{"compound": "(1 0 0)-oriented Hf₅In₂ surface", "space_group": "C2/m, No. 12", "system": "18.9-Å-thick slab", "method": "DFT-HSE06", "density of states within about 0.2 eV of the Fermi level [states/eV per atom]": 0.589}
{"compound": "beta-magnesium orthosilicate", "system": "Mn_Mg center (site 1 of 3), 1-in-8 replacement", "method": "GW (G0W0@r2SCAN)", "calculated widest gap near the Fermi level [eV]": 5.168, "calculated gap between filled and empty levels [eV]": 5.168, "experiment": "undoped Mg2SiO4 (forsterite, Pnma): band gap = 7.8 eV"}
{"compound": "In₇GaP₆Sb₂", "space_group": "Cm, No. 8", "system": "Hg_In center (site 4 of 5), 1-in-14 replacement", "method": "DFT-PBEsol", "substitution energy [eV]": 1.0}
{"compound": "Zr₄AuGa", "space_group": "P4/mcc, No. 124", "system": "V_Zr[0] center, supercell size: 24 atoms, reference: pure elements", "method": "r2SCAN+D3(BJ)-ATM", "remark": "doubtful: it includes the strain energy of another functional's geometry", "formation energy [eV]": 3.1}